crystal & space group & system & theory & result \\
\hline
CsSiS3 & P-1 & +1.5% uniaxial strain along [100] & DFT (PBEsol) & energy relative to the unstrained cell 1.526 meV/atom; uniaxial stress, positive in tension 1.188 GPa \\
ordered Mg0.25Zn0.75S0.5Se0.5 & #160 & -0.5% [0001] uniaxial strain & r2SCAN meta-GGA & energy relative to the unstrained cell 0.180 meV/atom; uniaxial stress, positive in tension -0.527 GPa \\
LiSr2AgO4 & P4/mmm & +3% uniaxial strain along [001], other dimensions held & DFT (PBEsol) & energy relative to the unstrained cell 5.636 meV/atom; uniaxial stress, positive in tension 4.660 GPa \\
GaAl7N8 & Cmmm & -2% biaxial strain in the (001) plane & PET-OMat-S (machine-learned potential) & energy relative to the unstrained cell 13.28 meV/atom; mean in-plane stress, positive in tension -12.59 GPa \\
ordered MgSe0.4Te0.6 & #119 & +0.8% [001] uniaxial strain & r2SCAN meta-GGA & energy relative to the unstrained cell 0.134 meV/atom; uniaxial stress, positive in tension 0.178 GPa \\
ordered PbS0.25Se0.5Te0.25 & #123 & (001) biaxial strain, ε = -0.5% & DFT-LDA & energy relative to the unstrained cell 0.709 meV/atom; mean in-plane stress, positive in tension -0.832 GPa \\
H2 Mg2 O3 & #164 & -1% [11-20] uniaxial strain & r²SCAN+D3(BJ)-ATM & energy relative to the unstrained cell 0.539 meV/atom; uniaxial stress, positive in tension -2.078 GPa \\
MgTe (magnesium telluride) & #216 & (001) biaxial strain, ε = +1.6% & r2SCAN meta-GGA & energy relative to the unstrained cell 1.970 meV/atom; mean in-plane stress, positive in tension 0.578 GPa \\